Calculated properties

crystal & case & theory & remark & segregation energy relative to an interstitial site in bulk Mo (negative = favorable segregation) [eV] \\
\hline
C at the Σ9 (221)[1-10] symmetric tilt grain boundary in bcc Mo & substituting for Mo 2.1 Å from the boundary plane, one solute atom per 0.89 nm² & DFT-r2SCAN & this method missed its lab check & -1.13 \\